Computed values

LiNa₃B₄C₄ (space group P6̄m2) / PET-OMAD-S (machine-learned potential) / VRH shear modulus G 66.88 GPa / Hill-averaged Young's modulus 169.1 GPa / stiffness matrix element C11 386.4 GPa / stiffness matrix element C12 151.4 GPa / stiffness matrix element C13 -12.88 GPa / stiffness matrix element C33 187.9 GPa
RbLaTl2Br6 (space group R3) / SevenNet-l3i5 (machine-learned potential) / VRH shear modulus G 3.18 GPa / Hill-averaged Young's modulus 8.84 GPa / stiffness matrix element C11 18.20 GPa / stiffness matrix element C12 12.88 GPa / stiffness matrix element C13 11.17 GPa / stiffness matrix element C33 14.83 GPa
TlHg₂AgS₄ (space group I4̄2m) / DFT (PBEsol) / VRH shear modulus G 15.04 GPa / Hill-averaged Young's modulus 41.59 GPa / stiffness matrix element C11 69.42 GPa / stiffness matrix element C12 54.05 GPa / stiffness matrix element C13 53.55 GPa
GaSiO₃ (space group P3̄1m) / MACE-MPA-0 (machine-learned potential) / VRH shear modulus G 63.93 GPa / Hill-averaged Young's modulus 162.8 GPa / stiffness matrix element C11 260.1 GPa / stiffness matrix element C12 94.28 GPa / stiffness matrix element C13 52.79 GPa / stiffness matrix element C33 184.4 GPa
ordered Mg₀.₅Cd₀.₅Se (space group Cm) / MACE-MPA-0 (machine-learned potential) / VRH shear modulus G 15.43 GPa / Hill-averaged Young's modulus 41.28 GPa / νH 0.338 / isotropic aggregate VP 3.840 km s⁻¹ / transverse elastic wave velocity in the polycrystal 1.900 km s⁻¹ / θD from the mean sound velocity 207.6 K
HfTaN (space group P4/nmm) / MACE-MPA-0 (machine-learned potential) / VRH shear modulus G 116.0 GPa / Hill-averaged Young's modulus 302.6 GPa / stiffness matrix element C11 367.1 GPa / stiffness matrix element C12 171.8 GPa / stiffness matrix element C13 199.8 GPa / stiffness matrix element C33 475.4 GPa
SnBa₅S₆ (space group C2/m) / DFT (PBEsol) / VRH shear modulus G 25.30 GPa / Hill-averaged Young's modulus 64.60 GPa / νH 0.277 / isotropic aggregate VP 4.251 km s⁻¹ / transverse elastic wave velocity in the polycrystal 2.362 km s⁻¹
CuAuZr (space group I4mm) / MACE-MPA-0 (machine-learned potential) / VRH shear modulus G 24.07 GPa / Hill-averaged Young's modulus 68.20 GPa / stiffness matrix element C11 136.9 GPa / stiffness matrix element C12 131.6 GPa / stiffness matrix element C13 122.7 GPa / stiffness matrix element C33 225.6 GPa
Ag₃Pd₂Pt (space group P3̄m1) / SOGGA / VRH shear modulus G 53.86 GPa / Hill-averaged Young's modulus 146.7 GPa / stiffness matrix element C11 275.6 GPa / stiffness matrix element C12 135.5 GPa / stiffness matrix element C13 122.1 GPa / stiffness matrix element C33 279.7 GPa
MnPbAg₂Cl₆ (space group R3̄) / DFT (r2SCAN) / VRH shear modulus G 9.09 GPa / Hill-averaged Young's modulus 24.90 GPa / stiffness matrix element C11 49.77 GPa / stiffness matrix element C12 28.78 GPa / stiffness matrix element C13 24.78 GPa / stiffness matrix element C33 36.58 GPa
Y6C2NTe3 (space group C2/m) / PET-OMAD-S (machine-learned potential) / VRH shear modulus G 60.41 GPa / Hill-averaged Young's modulus 149.8 GPa / νH 0.240 / isotropic aggregate VP 5.313 km s⁻¹ / transverse elastic wave velocity in the polycrystal 3.109 km s⁻¹ / θD from the mean sound velocity 371.2 K
TaW6 (space group R-3) / PET-OMat-S (machine-learned potential) / VRH shear modulus G 121.1 GPa / Hill-averaged Young's modulus 317.4 GPa / stiffness matrix element C11 437.8 GPa / stiffness matrix element C12 196.3 GPa / stiffness matrix element C13 205.3 GPa / stiffness matrix element C33 422.5 GPa
Bi₄Ca₄O₈I₃Br (space group Cm) / MACE-MPA-0+D3(BJ) (machine-learned potential) / VRH shear modulus G 21.10 GPa / Hill-averaged Young's modulus 56.06 GPa / maximum phonon frequency at Γ (simulation cell) 552.3 cm⁻¹ / ΔE_mix vs. Cmcm CaBiO₂I and Cmcm CaBiO₂Br 3.985 meV/atom / νH 0.329 / isotropic aggregate VP 3.629 km s⁻¹
ordered Zr₅Mo₀.₅W₀.₅ (space group P1̄) / PET-OMat-S (machine-learned potential) / VRH shear modulus G 23.23 GPa / Hill-averaged Young's modulus 63.86 GPa / maximum phonon frequency at Γ (simulation cell) 180.1 cm⁻¹ / ΔE_mix vs. C2/m Zr₅Mo and C2/m Zr₅W 0.291 meV/atom / νH 0.374 / isotropic aggregate VP 3.918 km s⁻¹
Rh₃BaGe₂ (space group P6/mmm) / DFT (r2SCAN) / VRH shear modulus G 72.39 GPa / Hill-averaged Young's modulus 184.4 GPa / stiffness matrix element C11 214.7 GPa / stiffness matrix element C12 65.84 GPa / stiffness matrix element C13 104.0 GPa / stiffness matrix element C33 266.5 GPa
Ta₁₅Pb₂O₃₂ (space group R3̄) / DFT (r2SCAN) (remark: doubtful: the cell is unstable against strain in DFT) / VRH shear modulus G 31.85 GPa / Hill-averaged Young's modulus 87.90 GPa / stiffness matrix element C11 238.9 GPa / stiffness matrix element C12 64.93 GPa / stiffness matrix element C13 81.77 GPa / stiffness matrix element C33 170.4 GPa
RbCsSe (space group P4/nmm) / SevenNet-0 (machine-learned potential) / VRH shear modulus G 5.17 GPa / Hill-averaged Young's modulus 13.73 GPa / stiffness matrix element C11 19.94 GPa / stiffness matrix element C12 11.35 GPa / stiffness matrix element C13 8.77 GPa / stiffness matrix element C33 22.26 GPa
HgZn₂CdSTe₃ (space group Amm2) / MACE-MPA-0 (machine-learned potential) / VRH shear modulus G 16.85 GPa / Hill-averaged Young's modulus 44.48 GPa / maximum phonon frequency at Γ (simulation cell) 222.2 cm⁻¹ / ΔE_mix vs. Amm2 CdHg₃STe₃ and Amm2 CdZn₃STe₃ 13.53 meV/atom / νH 0.320 / isotropic aggregate VP 3.298 km s⁻¹
CuAg₂Au₅ (space group I4/mmm) / DFT (PBEsol) / VRH shear modulus G 30.04 GPa / Hill-averaged Young's modulus 84.76 GPa / stiffness matrix element C11 176.6 GPa / stiffness matrix element C12 151.1 GPa / stiffness matrix element C13 146.6 GPa / stiffness matrix element C33 183.1 GPa
In₄Ag₂AsPTe₄ (space group C222) / BEEF-vdW / VRH shear modulus G 14.54 GPa / Hill-averaged Young's modulus 38.63 GPa / maximum phonon frequency at Γ (simulation cell) 269.3 cm⁻¹ / ΔE_mix vs. I4̄m2 AgIn₂AsTe₂ and I4̄m2 AgIn₂PTe₂ 0.075 meV/atom / νH 0.329 / isotropic aggregate VP 3.264 km s⁻¹
Sc₄CNO₂ (space group I4/mmm) / SevenNet-0 (machine-learned potential) / VRH shear modulus G 91.65 GPa / Hill-averaged Young's modulus 235.3 GPa / stiffness matrix element C11 305.3 GPa / stiffness matrix element C12 130.0 GPa / stiffness matrix element C13 96.49 GPa / stiffness matrix element C33 379.5 GPa
ordered HfTe₀.₂₅Se₀.₇₅ (space group C2) / PET-OMat-S (machine-learned potential) / VRH shear modulus G 68.86 GPa / Hill-averaged Young's modulus 174.6 GPa / maximum phonon frequency at Γ (simulation cell) 223.4 cm⁻¹ / ΔE_mix vs. I41md HfSe and I41md HfTe 38.00 meV/atom / νH 0.268 / isotropic aggregate VP 4.468 km s⁻¹
ordered Pb₄Se₂.₅S₀.₅ (space group C2/m) / SevenNet-l3i5 (machine-learned potential) / VRH shear modulus G 4.36 GPa / Hill-averaged Young's modulus 12.49 GPa / maximum phonon frequency at Γ (simulation cell) 178.8 cm⁻¹ / ΔE_mix vs. R3̄m Pb₄S₃ and R3̄m Pb₄Se₃ 0.584 meV/atom / νH 0.432 / isotropic aggregate VP 2.140 km s⁻¹
Cu₄AgCo₂ (space group R3m) / PET-OMat-S (machine-learned potential) / VRH shear modulus G 48.20 GPa / Hill-averaged Young's modulus 129.9 GPa / stiffness matrix element C11 237.8 GPa / stiffness matrix element C12 119.7 GPa / stiffness matrix element C13 83.91 GPa / stiffness matrix element C33 232.9 GPa